{"compound": "rutile TiO2(110) slab chlorinated to 2.6 terminal Cl and 2.6 bridging Cl per square nanometer", "system": "etch step *TiCl + HCl(g) → *TiCl-Cl + H (on 1 O) (HCl splitting its H-Cl bond), 1.15 nm² cell", "method": "ωB97M-V//r2SCAN+rVV10", "remark": "not checked against measurements; includes the strain of a crowded layer; sensitive to the slab's thickness", "pre-reaction adsorption energy, negative for a bound state [eV]": -0.57}
{"compound": "otherwise H-covered Si(001)-2×1", "system": "reaction SiHCl3(g) → SiHCl2* + Cl* (dissociative adsorption) at the two atoms of one dimer (bare Ge and bare Ge), 2.36 nm² cell", "method": "rev-vdW-DF2//r2SCAN+rVV10", "remark": "not checked against measurements", "adsorption energy prior to reaction, negative for binding [eV]": -0.39, "product energy referenced to the separated reactants [eV]": -1.48}
{"compound": "α-cristobalite SiO2(101) slab terminated with F at an areal density of 4.9 nm⁻²", "system": "etch step (*O)2SiF2 + CF2(g) → (*O)SiF2-CF2-*O (CF2 inserting into the Si-O back bond; once the site has reacted with 1 HF), 1.63 nm² cell", "method": "HSE06-D3(BJ)//r2SCAN+rVV10", "remark": "not checked against measurements", "pre-reaction adsorption energy (negative = favorable) [eV]": -0.19, "relative energy of the product (separated reactants = 0) [eV]": -0.78, "energy of reaction from isolated reactants to product at the most favorable site sampled [eV]": -0.87}
{"compound": "fluorinated rutile GeO2(110), with 5.6 terminal F and 5.6 bridging F per nm²", "system": "etch step *GeF2 + HF(g) → *GeF2-F + H (on 1 O) (HF splitting its H-F bond), at a site with one Ge that starts bonded to O at 1.84, O at 1.84, O at 1.86, O at 1.86, F at 1.92 and F at 1.92 Å, 1.07 nm² cell", "method": "RPBE//r2SCAN+rVV10", "remark": "not checked against measurements; sensitive to the slab's thickness", "pre-reaction adsorption energy (negative = favorable) [eV]": -0.01}
{"compound": "hydrogen-covered Si(001)-(2×1) surface, apart from the reaction site, with one antimony atom directly underneath that site", "system": "reaction B2H6(g) → BH3* + BH3(g) (dissociative adsorption) at the two atoms of one dimer (bare Si and bare Si), 2.36 nm² cell", "method": "HSE06-D3(BJ)//r2SCAN+rVV10", "remark": "not checked against measurements", "adsorption energy prior to reaction, negative for binding [eV]": -0.31, "ΔE_rxn from the separated reactants to the separated products [eV]": 1.05}
{"compound": "unterminated a-InGaZnO4 slab", "system": "etch step CH2F2(g) → CH2F (on 1 O) + F (on 2 Zn) (CH2F2 breaking its C-F bond), 1.16 nm² cell", "method": "RPBE//r2SCAN+rVV10", "remark": "not checked against measurements; one patch of a glass that a learned potential made", "pre-reaction adsorption energy (negative = favorable) [eV]": -0.11, "relative energy of the product (separated reactants = 0) [eV]": -1.06}
{"compound": "otherwise H-terminated Si(111)", "system": "reaction SiH3CH3(g) → SiH2CH3* + H* (dissociative adsorption) at two neighbouring top atoms (bare Si and bare Si), 1.15 nm² cell", "method": "rev-vdW-DF2//r2SCAN+rVV10", "remark": "not checked against measurements", "adsorption energy prior to reaction, negative for binding [eV]": -0.51, "product energy referenced to the separated reactants [eV]": -2.54}
{"compound": "H-terminated GaN(0001)-(2×2) with N adatoms", "system": "reaction Al(CH3)3(g) + H* → Al(CH3)2* + CH4(g) (exchange with a surface group; the molecule's C atom bonds to the surface group's H atom, and the rest of the molecule stays on the surface) at a surface N adatom, 1.05 nm² cell", "method": "ωB97M-V//r2SCAN+rVV10", "remark": "not checked against measurements", "adsorption energy prior to reaction, negative for binding [eV]": -1.12, "ΔE_rxn from the separated reactants to the separated products [eV]": -1.29, "reaction energy ΔE, separated reactants → adsorbed products (before desorption) [eV]": -1.59, "desorption energy of the gaseous product [eV]": 0.30}